{"compound": "magnesioferrite (MgFe2O4)", "method": "r2SCAN+U", "rms displacement along one axis at 0 K (Mg) [Å]": 0.049, "rms displacement along one axis at 0 K (Fe) [Å]": 0.039, "rms displacement along one axis at 0 K (O) [Å]": 0.053}
{"compound": "α-CrPO4", "method": "r2SCAN+U", "rms displacement along one axis at 0 K (Cr) [Å]": 0.036, "rms displacement along one axis at 0 K (P) [Å]": 0.038, "rms displacement along one axis at 0 K (O) [Å]": 0.053}